First-principles data

crystal; space group; case; functional; result
iron indium sulfide; I-4, No. 82; biaxially strained by -1.5% in the (110) plane; r2SCAN; net magnetic moment 0.57 μB/atom
Al3Cu2; P-3m1, No. 164; uniaxial [1-100] strain of +0.8%; EAM (force field); volume 13.8 Å³/atom